Calculated properties

MACE-MPA-0 (machine-learned potential) run on Al2SiO5 (Pnnm), -2.25% biaxial strain in the (001) plane finished: energy relative to the unstrained cell = 9.120 meV/atom, mean in-plane stress, positive in tension = -6.048 GPa
PBE run on PbB2GeO6 (R-3, no. 148), (0001) in-plane biaxial strain of +3%, no out-of-plane cell relaxation finished: energy relative to the unstrained cell = 20.92 meV/atom, mean in-plane stress, positive in tension = 9.073 GPa
SevenNet-0 (machine-learned potential) run on Sn3Si (P3m1), -1% biaxial strain in the (0001) plane finished: energy relative to the unstrained cell = 1.213 meV/atom, mean in-plane stress, positive in tension = -0.613 GPa
PET-OMAD-S (machine-learned potential) run on antiperovskite GaCr3N, +3% strain along [111], no Poisson relaxation finished: energy relative to the unstrained cell = 10.53 meV/atom, uniaxial stress, positive in tension = 10.02 GPa
MACE-MPA-0 (machine-learned potential) run on Al3Zr4C6 (P6_3/mmc, no. 194), [0001]–[11-20] shear strain: +3.6% finished: energy relative to the unstrained cell = 7.506 meV/atom, shear stress = 5.378 GPa
PET-OMat-S (machine-learned potential) run on Li2SbNbO6 (R-3, no. 148), +2% strain along [11-20], no Poisson relaxation finished: energy relative to the unstrained cell = 3.407 meV/atom, uniaxial stress, positive in tension = 4.929 GPa
Stillinger-Weber (force field) run on Cd2SeTe (P3m1, no. 156), (11-20) in-plane biaxial strain of -1.5%, no out-of-plane cell relaxation finished: energy relative to the unstrained cell = 4.916 meV/atom, mean in-plane stress, positive in tension = -1.749 GPa
PBE run on carbon, freestanding sheet, biaxial in-plane strain ε = +1.6% finished: energy relative to the unstrained cell = 16.71 meV/atom, mean in-plane stress, positive in tension = 6.164 N/m
PBE run on WMoS4, sheet, +1% biaxial strain in its plane finished: energy relative to the unstrained cell = 2.694 meV/atom, mean in-plane stress, positive in tension = 1.617 N/m
PBEsol run on ditantalum pentoxide (Cmmm, no. 65), biaxially strained by -2.4% in the (001) plane finished: energy relative to the unstrained cell = 33.04 meV/atom, mean in-plane stress, positive in tension = -16.53 GPa
SevenNet-0+D3(BJ) (machine-learned potential) run on In5BN4P2 (P3m1), -1% biaxial strain in the (0001) plane finished: energy relative to the unstrained cell = 1.389 meV/atom, mean in-plane stress, positive in tension = -1.334 GPa
PBE run on AgP2BiSe6, freestanding sheet, biaxial in-plane strain ε = +1.5% finished: energy relative to the unstrained cell = 2.245 meV/atom, mean in-plane stress, positive in tension = 0.600 N/m